1. silicon-I, Cr–Al defect pair (Cr(i)–Al(Si)), charge 0, spin 5/2, about C3v symmetry, nucleus: Si with 4 Si at 2.32 to 2.41 Å and 1 Cr at 2.50 Å, 2.5 Å from the atom with the most spin, mean of 3 alike: PBEsol on HSE06 geometries net spin on the atom (in its Voronoi cell) 0.119 electrons